Simulation summary

1. one Pd atom on free-standing monolayer h-BN with a four-atom hole (one N and its three neighbours) whose 6 rim atoms are replaced by O: RPBE on r2SCAN+rVV10 geometries (remark: not checked against measurements) barrier to cross the sheet from its landing position 0.23 eV